Simulation summary

| Crystal | Symmetry | Method | Rh-4d N(EF) per eV per Rh atom | Au-5d N(EF) per eV per Au atom | Zn-3d N(EF) per eV per Zn atom |
|---|---|---|---|---|---|
| RhAu3Zn4 | P4/mmm | r²SCAN | 0.40 | 0.053 | 0.007 |